[r2SCAN+rVV10] Ag2 Te3 (space group Immm, No. 71): imaginary part of the interband dielectric function at 3 eV = 2.5, imaginary part of the interband dielectric function at 5 eV = 5.4
[r²SCAN] Sc3Ti4 (space group P63/m): Bader volume averaged over Sc sites = 14.6 Å^3, Bader volume averaged over Ti sites = 24.7 Å^3
[r2SCAN+rVV10] Bi4 Ge1 S7 (space group P-3m1, No. 164): computed change in the smallest direct energy gap per unit volumetric strain = 4.81 eV, bulk modulus B = 33.7 GPa
[r²SCAN] B1 Cr2 Pt6 (space group Fm-3m, No. 225): volume-normalized absorption cross section of a small nanosphere in water (400–700 nm) = 13 μm²/μm³, volume-normalized absorption cross section of a small nanosphere in water (700–1350 nm) = 4.5 μm²/μm³
[r²SCAN] Cr1 Pt1 Ti2 (space group P4/mmm, No. 123): CIE 1976 lightness = 78, a* value = 2, CIELAB b* = -1, C*ab = 2
[r²SCAN] Gd1 K2 O8 Rb1 Ta2 (space group P-3m1, No. 164): conduction-band density-of-states effective mass = 0.37 m₀, effective density of states in the conduction band at 300 K = 5.6e+18 cm⁻³, energy difference from the first conduction band to the next with the same spin = 0.17 eV, energy distance to the bottom of the conduction band of opposite spin = 0.05 eV, hole effective mass = 6.5 m₀, mh* (DOS) = 13 m₀
[r²SCAN] C2 Ga2 Mo1 Ta3 (space group P3m1, No. 156): real part of the relative permittivity at 633 nm = 4.6, imaginary part of the dielectric function at 633 nm = 15
[r²SCAN] La1 Pd1 Tl1 (space group P-62m, No. 189): Tl 6s PDOS per atom integrated over occupied states = 1.3, EF-referenced center of mass of the occupied Tl 6s partial DOS = -6.73 eV, Tl 6p PDOS per atom integrated over occupied states = 1.9, EF-referenced center of mass of the occupied Tl 6p partial DOS = -1.93 eV
[r²SCAN] Cu2AuGaSe4 (space group I-42m): reflectivity for light of wavelength 450 nm = 20 %, reflectivity for light of wavelength 550 nm = 9 %, reflectivity for light of wavelength 633 nm = 7 %, reflectivity for light of wavelength 650 nm = 17 %
[r²SCAN] O8 P2 Sc1 Tl3 (space group P-3m1, No. 164): ΔE_hull = 25 meV/atom, cohesive energy (E_coh) = 5.13 eV atom⁻¹, mass density = 6.60 g/cm3, DFT+SOC formation energy = -2.251 eV atom⁻¹
[r²SCAN] Al2 Ga1 Zn1 (space group P4/mmm, No. 123): imaginary part of the interband dielectric function at 3 eV = 7.3, imaginary part of the interband dielectric function at 5 eV = 1.2
[r²SCAN] Ga1 Ru1 Ta6 (space group Pm-3, No. 200): Vzz(Ta) = -22.4 ×10²¹ V/m², asymmetry parameter of the electric field gradient at Ta = 0.48, absolute value of eQV_zz/h at the tantalum nucleus = 1720 MHz, position of the highest-frequency peak in the tantalum NQR spectrum = 360 MHz, Vzz(Ru) = 0.00 ×10²¹ V/m², Vzz(Ga) = 0.00 ×10²¹ V/m²
[r²SCAN] Al1 La4 Sn8 (space group Pmm2, No. 25): bulk modulus K = 55 GPa
[r2SCAN+U] Bi1 Ca1 Ni1 O5 (space group P21/c, No. 14): Vzz(Ca) = -4.21 ×10²¹ V/m², asymmetry parameter of the electric field gradient at Ca = 0.94, absolute value of eQV_zz/h at the calcium nucleus = 4.15 MHz, position of the highest-frequency peak in the calcium NQR spectrum = 0.804 MHz, Vzz(Bi) = 22.9 ×10²¹ V/m², asymmetry parameter of the electric field gradient at Bi = 0.83
[r2SCAN+rVV10] Si2 Sn1 Te3 Y6 (space group C2/m, No. 12) (remark: metallic, and in good metals electrons carry most of the heat): ratio of bulk to shear moduli (K/G) = 1.60, P-wave velocity VP = 4.63 km/s, shear sound velocity = 2.70 km/s, average sound velocity = 3.00 km/s, θ_Debye = 294 K, minimum lattice thermal conductivity = 0.60 W/m-K
[r²SCAN] Fe3 O1 Rh1 (space group Pm-3m, No. 221): magnetic moment per atom = 1.92 μB/atom
[r²SCAN] K2 Mg1 Mo4 O16 Zr1 (space group C2/m, No. 12): conduction-band density-of-states effective mass = 4.0 m₀, effective density of states in the conduction band at 300 K = 2e+20 cm⁻³, gap to the next-higher conduction band = 0.31 eV, hole effective mass = 7.5 m₀, mh* (DOS) = 8.0 m₀, VB effective density of states at 300 K = 5.7e+20 cm⁻³
[r2SCAN+U] Li5WBr8 (space group Cmmm): mean local plus induced spin moment per W atom = 3 μB
[r2SCAN+rVV10] C4H2N2O2STl2 (space group P21/c, No. 14): first-neighbor distance r(Tl–N) = 2.80 Å
[r²SCAN] Ba1 Cl2 Hg2 O2 (space group P4/mbm, No. 127): E_f = -1.52 eV atom⁻¹
[r²SCAN] La2Pd6Ga (space group P-3m1): absolute value of eQV_zz/h at the palladium nucleus = 192 MHz, position of the highest-frequency peak in the palladium NQR spectrum = 53.8 MHz, Vzz(Ga) = -6.97 ×10²¹ V/m², asymmetry parameter of the electric field gradient at Ga = 0.00, absolute value of eQV_zz/h at the gallium nucleus = 28.8 MHz, position of the highest-frequency peak in the gallium NQR spectrum = 14.4 MHz
[r²SCAN] Ca3Cu9Ga2 (space group Immm): real part of the relative permittivity at 633 nm = -8.9, imaginary part of the dielectric function at 633 nm = 9.8
[r2SCAN+U] Nd1 Ni1 O3 (space group Pnma, No. 62): Bader volume averaged over Nd sites = 15.4 Å^3, Bader volume averaged over Ni sites = 7.2 Å^3, Bader volume averaged over O sites = 11.0 Å^3
[r²SCAN] C3 Nb4 V2 Zn3 (space group C2/c, No. 15): E_f = -0.43 eV atom⁻¹
[r²SCAN] Ag3RuF7 (space group Cm): first-neighbor distance r(Ru–F) = 1.95 Å, first-neighbor distance r(Ag–F) = 2.37 Å
[r²SCAN] As1 Ca1 F1 Rh1 (space group P4/nmm, No. 129): reflectivity for light of wavelength 450 nm = 37 %, reflectivity for light of wavelength 550 nm = 37 %, reflectivity for light of wavelength 633 nm = 29 %, reflectivity for light of wavelength 650 nm = 28 %
[r²SCAN] La3Pt7Si4 (space group C2/m): density of states at the Fermi level with spin-orbit coupling = 0.35 per eV per atom, atomization energy per atom with SOC = 5.77 eV atom⁻¹
[r2SCAN+U] Ac2 Cr1 Mg1 O6 (space group P21/c, No. 14): magnetic moment per atom = 0.20 μB/atom
[r²SCAN] K3 O8 Ta1 Ti2 (space group P-3m1, No. 164): absolute value of eQV_zz/h at the tantalum nucleus = 195 MHz, position of the highest-frequency peak in the tantalum NQR spectrum = 41.8 MHz
[r2SCAN+rVV10] Ba5In2Bi6 (space group Pbam): Vzz(In) = 8.34 ×10²¹ V/m², asymmetry parameter of the electric field gradient at In = 0.18, absolute value of eQV_zz/h at the indium nucleus = 156 MHz, position of the highest-frequency peak in the indium NQR spectrum = 25.9 MHz
[r2SCAN+U] CrSnAsO6 (space group P42nm): Vzz(As) = -2.19 ×10²¹ V/m², asymmetry parameter of the electric field gradient at As = 0.84, absolute value of eQV_zz/h at the arsenic nucleus = 16.5 MHz, position of the highest-frequency peak in the arsenic NQR spectrum = 9.16 MHz
[r²SCAN] Mn1 V2 W1 (space group P4/mmm, No. 123): slope of ln(magnetic moment) vs. ln(volume) = 2.38, bulk modulus B = 151 GPa